Simulation summary

compound	space group	system	functional	remark	substitution energy [eV]
TaIr	I41/amd	Nb substituting for Ta, 1 in 18	optB86b-vdW	doubtful: it includes the strain energy of another functional's geometry	0.10
Sn5BiSe6	C2/m	Al substituting for Sn (site 3 of 3), 1 in 20	r2SCAN+rVV10	doubtful: it includes the strain energy of another functional's geometry	-0.09
Sc2InN3	Pmmm	substitutional Cd impurity at the In site, 1 in 4	rev-vdW-DF2	doubtful: it includes the strain energy of another functional's geometry	1.38
stannite-type Cu2CdGeTe4	-	substitutional Ag impurity at the Cu site, 1 in 8	DFT (LDA)	doubtful: it includes the strain energy of another functional's geometry	0.22